DFT results

At the r²SCAN level, HfMgN3V (#12) shows a maximum atomic magnetic moment μ_max of 1.28 Bohr magnetons, a J_s of 0.00 T and a spin polarization ratio at the Fermi energy (absolute value) of 0.00 %.
According to r2SCAN+rVV10, Co2CuSe3 (#11) has a maximum atomic magnetic moment μ_max of 1.65 Bohr magnetons, a J_s of 0.00 T, a spin polarization ratio at the Fermi energy (absolute value) of 0.00 % and an energy change from FM to the most stable non-FM ordering of -23 meV per magnetic atom.
According to GGA-PBEsol, Fe2AsP (P21/m) has a maximum atomic magnetic moment μ_max of 0.77 Bohr magnetons, a J_s of 0.00 T and a spin polarization ratio at the Fermi energy (absolute value) of 0.00 %.
According to r²SCAN, FeSe (P42/mnm) has a maximum atomic magnetic moment μ_max of 3.30 Bohr magnetons, a J_s of 0.00 T and an energy change from FM to the most stable non-FM ordering of -156 meV per magnetic atom.
According to r2SCAN+U, CrRh3O6 (P21/c) has a maximum atomic magnetic moment μ_max of 2.40 Bohr magnetons, a J_s of 0.00 T and an energy change from FM to the most stable non-FM ordering of -7 meV per magnetic atom.
According to r²SCAN, Pt4Ge (I4/mmm) has a maximum atomic magnetic moment μ_max of 0.30 Bohr magnetons, a J_s of 0.06 T and a spin polarization ratio at the Fermi energy (absolute value) of 12 %.
According to r2SCAN+U, B2CuO4 (#148) (remark: the magnetic order is undecided) has a maximum atomic magnetic moment μ_max of 0.72 Bohr magnetons, a J_s of 0.00 T and an energy change from FM to the most stable non-FM ordering of 0.0 meV per magnetic atom.
According to r²SCAN, CoZn2Si (P21) (remark: the magnetic order is undecided) has a maximum atomic magnetic moment μ_max of 0.55 Bohr magnetons, a J_s of 0.09 T, a spin polarization ratio at the Fermi energy (absolute value) of 1 % and an energy change from FM to the most stable non-FM ordering of 0.4 meV per magnetic atom.